{"compound": "WO2F adsorbed on the W(110) surface", "method": "rev-vdW-DF2", "change in zero-point vibrational energy (ZPVE) upon adsorption [eV]": 0.02, "q_Bader(ads) [e]": -1.44, "change in work function due to adsorption of one adsorbate per 1.14 nm² [eV]": 0.32, "highest unscaled harmonic adsorbate frequency ω_max [cm⁻¹]": 723}
{"compound": "Si2H6 on Si-terminated MnP-type RhSi(011), axes b < a < c", "method": "rev-vdW-DF2", "remark": "some starts fell apart, so it may be short-lived", "change in zero-point vibrational energy (ZPVE) upon adsorption [eV]": -0.02, "q_Bader(ads) [e]": -0.07, "change in work function due to adsorption of one adsorbate per 1.58 nm² [eV]": -0.28, "highest unscaled harmonic adsorbate frequency ω_max [cm⁻¹]": 2152}
{"compound": "CH3NH2 adsorbed on the Mo(111) surface", "method": "rev-vdW-DF2", "change in zero-point vibrational energy (ZPVE) upon adsorption [eV]": 0.07, "q_Bader(ads) [e]": 0.03, "change in work function due to adsorption of one adsorbate per 1.2 nm² [eV]": -0.67, "highest unscaled harmonic adsorbate frequency ω_max [cm⁻¹]": 3387}
{"compound": "HCp adsorbed on the copper (111) surface", "method": "rev-vdW-DF2", "change in zero-point vibrational energy (ZPVE) upon adsorption [eV]": 0.01, "q_Bader(ads) [e]": -0.08, "change in work function due to adsorption of one adsorbate per 0.9 nm² [eV]": -1.09, "highest unscaled harmonic adsorbate frequency ω_max [cm⁻¹]": 3122}